Within DFT (LDA), I1 O1 Y1 (space group R-3m) ((0001) biaxial strain, ε = +2.4%) is found to have a computed direct band gap of 2.440 eV. Pb1 S1 Sn1 Te1 (space group R3m) was studied in DFT-PBEsol (remark: doubtful: the gap is so narrow that the bands may be crossed or inverted), where its computed direct band gap equals 0.110 eV. Within DFT-r2SCAN, Ca3ScNSb2 (space group Immm) (+0.5% uniaxial strain along [010]) (remark: doubtful: the gap is so narrow that the bands may be crossed or inverted) is found to have a computed direct band gap of 0.401 eV. Fe1 Ga3 (space group P42/mnm) ([100] axis strained uniaxially by +1.5%) was studied in DFT-r2SCAN, where its computed direct band gap equals 0.919 eV.